DFT-r2SCAN run on Al8Fe3Mn [No. 123] (remark: the magnetic order is undecided) finished: net moment = 0.20 μB/atom
r²SCAN-L run on N4Ti3V [No. 221] finished: volume = 9.4 Å³/atom
r²SCAN+rVV10 run on AsBi [No. 12] finished: energy of formation = 0.01 eV/atom
a study of an altermagnet's splitting in HSE06 (with r²SCAN+U's k-mesh correction) run on CuLaO3 [No. 62] (remark: from a coarse k-mesh) finished: mean altermagnetic splitting in HSE06 = 0.023 eV
DFT-r2SCAN run on Ag3F6MnNO3(101) [No. 1], another cut (remark: may be polar) finished: surface energy = 0.45 J/m2
DFT-r2SCAN run on Co2Ni [No. 227] finished: density = 8.63 g/cm³, energy above competing phases = 233 meV/atom, cohesive energy = 4.49 eV/atom, states at Fermi level = 0.82 per eV per atom
DFT-r2SCAN run on Co9NbTa2(10-11) [No. 164] finished: surface energy = 2.80 J/m2
DFT-r2SCAN run on HgPt [No. 12] finished: density = 16.78 g/cm³, energy above competing phases = 97 meV/atom, cohesive energy = 3.09 eV/atom, states at Fermi level = 0.45 per eV per atom